DFT results

When GdCrO4 (gadolinium chromate(V)) [I4122] is calculated with r2SCAN+U and HSE06 (remark: signs depend on the cell's orientation), the piezoelectric stress coefficient (e14) is -0.15 C/m².